When Cs3ZnBr5 (No. 140) is calculated with r2SCAN+rVV10, the rms vibrational amplitude of cesium along a single axis at T = 0 K is 0.052 angstrom, the rms vibrational amplitude of zinc along a single axis at T = 0 K is 0.052 angstrom and the rms vibrational amplitude of bromine along a single axis at T = 0 K is 0.058 angstrom. We ran r2SCAN+rVV10 on h-boron nitride and found that its rms vibrational amplitude of boron along a single axis at T = 0 K is 0.052 angstrom and its rms vibrational amplitude of nitrogen along a single axis at T = 0 K is 0.052 angstrom. We ran r²SCAN on Zr9Mo4O3 (No. 194) and found that its rms vibrational amplitude of zirconium along a single axis at T = 0 K is 0.035 angstrom, its rms vibrational amplitude of molybdenum along a single axis at T = 0 K is 0.033 angstrom and its rms vibrational amplitude of oxygen along a single axis at T = 0 K is 0.054 angstrom. When NaSr3SbO6 (No. 167) is calculated with r²SCAN, the rms vibrational amplitude of sodium along a single axis at T = 0 K is 0.060 angstrom, the rms vibrational amplitude of strontium along a single axis at T = 0 K is 0.039 angstrom, the rms vibrational amplitude of antimony along a single axis at T = 0 K is 0.029 angstrom and the rms vibrational amplitude of oxygen along a single axis at T = 0 K is 0.058 angstrom. When MgTi2O4 (I41/a) is calculated with r2SCAN+U, the rms vibrational amplitude of magnesium along a single axis at T = 0 K is 0.049 angstrom, the rms vibrational amplitude of titanium along a single axis at T = 0 K is 0.039 angstrom and the rms vibrational amplitude of oxygen along a single axis at T = 0 K is 0.053 angstrom. We ran r2SCAN+U on Na3Li3Fe2F12 (Ia-3d) and found that its rms vibrational amplitude of sodium along a single axis at T = 0 K is 0.070 angstrom, its rms vibrational amplitude of lithium along a single axis at T = 0 K is 0.080 angstrom, its rms vibrational amplitude of iron along a single axis at T = 0 K is 0.043 angstrom and its rms vibrational amplitude of fluorine along a single axis at T = 0 K is 0.066 angstrom. We ran r²SCAN on SrB4O7 (Pmn21) and found that its rms vibrational amplitude of strontium along a single axis at T = 0 K is 0.040 angstrom, its rms vibrational amplitude of boron along a single axis at T = 0 K is 0.048 angstrom and its rms vibrational amplitude of oxygen along a single axis at T = 0 K is 0.048 angstrom. When BaSrAs2 (No. 189) is calculated with r2SCAN+rVV10, the rms vibrational amplitude of barium along a single axis at T = 0 K is 0.039 angstrom, the rms vibrational amplitude of strontium along a single axis at T = 0 K is 0.046 angstrom and the rms vibrational amplitude of arsenic along a single axis at T = 0 K is 0.047 angstrom. We ran r²SCAN on NbMnGe (P-62m) and found that its rms vibrational amplitude of niobium along a single axis at T = 0 K is 0.034 angstrom, its rms vibrational amplitude of manganese along a single axis at T = 0 K is 0.041 angstrom and its rms vibrational amplitude of germanium along a single axis at T = 0 K is 0.037 angstrom. When Zn2GeSe4 (No. 121) is calculated with r²SCAN, the rms vibrational amplitude of zinc along a single axis at T = 0 K is 0.049 angstrom, the rms vibrational amplitude of germanium along a single axis at T = 0 K is 0.041 angstrom and the rms vibrational amplitude of selenium along a single axis at T = 0 K is 0.044 angstrom. We ran r²SCAN on TiW (Cmmm) and found that its rms vibrational amplitude of titanium along a single axis at T = 0 K is 0.043 angstrom and its rms vibrational amplitude of tungsten along a single axis at T = 0 K is 0.028 angstrom. We ran r²SCAN on Fr2TlF3 (No. 63) and found that its rms vibrational amplitude of francium along a single axis at T = 0 K is 0.044 angstrom, its rms vibrational amplitude of thallium along a single axis at T = 0 K is 0.043 angstrom and its rms vibrational amplitude of fluorine along a single axis at T = 0 K is 0.085 angstrom. When AgGaTeS (Cc) is calculated with r2SCAN+rVV10, the rms vibrational amplitude of silver along a single axis at T = 0 K is 0.054 angstrom, the rms vibrational amplitude of gallium along a single axis at T = 0 K is 0.046 angstrom, the rms vibrational amplitude of tellurium along a single axis at T = 0 K is 0.041 angstrom and the rms vibrational amplitude of sulfur along a single axis at T = 0 K is 0.053 angstrom. We ran r²SCAN on Ba3Cu2Sc2O5S2 (No. 139) and found that its rms vibrational amplitude of barium along a single axis at T = 0 K is 0.037 angstrom, its rms vibrational amplitude of copper along a single axis at T = 0 K is 0.061 angstrom, its rms vibrational amplitude of scandium along a single axis at T = 0 K is 0.039 angstrom, its rms vibrational amplitude of oxygen along a single axis at T = 0 K is 0.061 angstrom and its rms vibrational amplitude of sulfur along a single axis at T = 0 K is 0.054 angstrom. When K2PtCl6-type cesium hexachlorotechnetate is calculated with r2SCAN+rVV10, the rms vibrational amplitude of cesium along a single axis at T = 0 K is 0.049 angstrom, the rms vibrational amplitude of technetium along a single axis at T = 0 K is 0.042 angstrom and the rms vibrational amplitude of chlorine along a single axis at T = 0 K is 0.062 angstrom. When MgNiSiO4 olivine is calculated with r2SCAN+U, the rms vibrational amplitude of magnesium along a single axis at T = 0 K is 0.050 angstrom, the rms vibrational amplitude of nickel along a single axis at T = 0 K is 0.039 angstrom, the rms vibrational amplitude of silicon along a single axis at T = 0 K is 0.040 angstrom and the rms vibrational amplitude of oxygen along a single axis at T = 0 K is 0.052 angstrom.